DFT results

| Formula | Case | Functional | Remark | Result |
|---|---|---|---|---|
| reaction Mo(PhEt)2* → Mo(cyclo[C(CHCH3)CHCHCHCHCH])(PhEt)* + H* on Mo(110) precovered with 4.6 NH per nm² | 1.75 nm² cell, PhEt: ethylbenzene | rev-vdW-DF2 | this method missed its lab check on clean surfaces' barriers; any barrier to entering the layer is left out | TS energy vs. gas-phase reactant -0.99 eV |
| reaction Ru(dmbd)(CO)3* → Ru(dmbd)(CO)2* + CO* on Ru(0001) precovered with 1.3 dmbd per nm² | 1.59 nm² cell, dmbd: 2,3-dimethylbutadiene | r2SCAN+rVV10//rev-vdW-DF2 | the same calculation in rev-vdW-DF2 missed its lab check on clean surfaces' barriers | TS energy vs. gas-phase reactant -4.11 eV; TS energy shift, covered minus clean surface, gas-referenced 0.11 eV |
| bond-breaking step Si2H6* → SiH3SiH2* + H* on chlorine-precovered rhodium (111), 4.0 Cl nm⁻² | 1.01 nm² cell | optB88-vdW//rev-vdW-DF2 | the same calculation in rev-vdW-DF2 missed its lab check on clean surfaces' barriers; any barrier to entering the layer is left out; the saddle is mainly another motion than the bond's breaking | TS energy vs. gas-phase reactant -0.71 eV |